Calculated properties

According to r²SCAN+rVV10, the reaction O-Hf(NEtMe)3* + H2O → O-Hf(NEtMe)2(OH)* + HNEtMe (co-reactant's ligand exchange; following O-H* + Hf(NEtMe)4 → O-Hf(NEtMe)3* + HNEtMe; the grafted Hf is bonded to two O and one OH of the surface) on hydroxylated monoclinic HfO2(001) with 7.6×10¹⁴ cm⁻² bridging OH groups (1.06 nm² simulation cell) has a Bader charge of the reacting Hf atom at the transition state of 2.64 e, a Bader charge of the reacting N atom at the transition state of -1.24 e, a Bader charge of the reacting O atom at the transition state of -1.22 e and a Bader charge of the reacting H atom at the transition state of 0.58 e.